* W (110), bare, HfCl4 adsorbed on a full inhibitor layer of phenol (bound by phenol → C6H5O* + ½ H2; 2.7 per nm²), lateral cell area 1.48 nm², under 10 Pa of gas: transition-state theory on rev-vdW-DF2//r²SCAN+rVV10 (remark: not checked against measurements; with estimated vibrations) lg θeq for molecular adsorption at 250 °C, with no reactions considered -8.4
* bare TiN(100) surface, tricarbonyl(trimethylenemethane)ruthenium adsorbed on a full inhibitor layer of diethyl disulfide (bound by Et2S2 → 2 C2H5S*; 2.8 per nm²), less one molecule per cell,, surface cell area 1.78 nm²: r²SCAN+rVV10 nearest-neighbour distance from the molecule's O to surface Ti 2.48 Å, vertical distance of the precursor's Ru above the undisturbed layer's highest heavy atom 0.8 Å, net Bader charge on the adsorbed molecule -0.06 e
* a-HfO₂ slab with 6.7 surface OH per nm², reaction O-H* + Hf(NEtMe)4 → O-Hf(NEtMe)3* + HNEtMe (Hf(NEtMe)4 = tetrakis(ethylmethylamido)hafnium) at a full inhibitor layer of (dimethylamino)trimethylsilane (bound by SiMe3(NMe2) + H* → SiC3H9* + C2H7N; 2.5 per nm²), less one molecule per cell,, lateral cell area 1.19 nm², under 10 Pa of gas: transition-state theory on r²SCAN+rVV10 (remark: not checked against measurements; crowded by its periodic images; from a constrained structure, not a true saddle; one patch of a glass that a learned potential made; the top may be a constrained point on the way into the layer; with estimated vibrations) common logarithm of the net per-site reaction rate in s⁻¹ at 150 °C, competition from other reactions ignored -1.5, common logarithm of the net per-site reaction rate in s⁻¹ at 250 °C, competition from other reactions ignored -2.9
* bare Cu(111), dicarbonyl(cyclopentadienyl)cobalt adsorbed, 0.88 nm² cell, gas at 10 Pa: transition-state theory on r²SCAN+rVV10 (remark: a structure isn't fully relaxed) lg θeq for molecular adsorption at 250 °C, with no reactions considered -1.2